When NbRuN2 (No. 187) (in the TaNbN2 lattice) is calculated with r²SCAN, the density of states within about 0.2 eV of the Fermi level is 0.949 states/eV per atom, the mean Fermi velocity is 2.581 10⁵ m/s, the Drude plasma energy (mean over directions) is 4.324 eV, the Drude plasma energy (in the basal plane) is 3.927 eV, the Drude plasma energy (along c) is 5.024 eV and the resistivity times mean free path, ρλ (mean over directions) is 8.137 10⁻¹⁶ Ω m². We ran GGA-PBE on AlNiAgTi (No. 99) (in the TiRuNiAl lattice) and found that its density of states within about 0.2 eV of the Fermi level is 0.667 states/eV per atom and its mean Fermi velocity is 3.135 10⁵ m/s. When Ga4Sr (No. 139) is calculated with r²SCAN, the density of states within about 0.2 eV of the Fermi level is 0.186 states/eV per atom. We ran GGA-PBEsol on fcc La (No. 225) ((001)-plane biaxial strain: +1%) and found that its density of states within about 0.2 eV of the Fermi level is 1.805 states/eV per atom, its mean Fermi velocity is 4.567 10⁵ m/s, its Drude plasma energy (mean over directions) is 5.993 eV, its Drude plasma energy (in the basal plane) is 5.978 eV, its Drude plasma energy (along c) is 6.021 eV and its resistivity times mean free path, ρλ (mean over directions) is 6.961 10⁻¹⁶ Ω m².